1. initially clean bixbyite In2O3(111) after adsorption of 5.1 HBr/nm², lateral cell area of 1.78 nm²: r²SCAN+rVV10 (remark: a rebuilt layer, which a real surface needn't reach; from a provisional projection) ICOHP before modification, averaged over the intact back bonds between In and lifted surface O bound to 1 added H -4.16 eV, mean ICOHP per surviving O–In back bond on the modified surface (lifted surface O bonded to 1 of the added H atoms) -3.46 eV